Simulation summary

RhGeS (P2₁/c, no. 14); r²SCAN; average nearest-neighbor distance at the 4-coordinate Ge site: 2.469 Å
ZnAl2GeN4 (Pm); r²SCAN; average nearest-neighbor distance at the 4-coordinate Ge site: 1.876 Å
Mg2Ge3ZnO6 (Pm); r2SCAN+rVV10; average nearest-neighbor distance at the 4-coordinate Ge site: 2.018 Å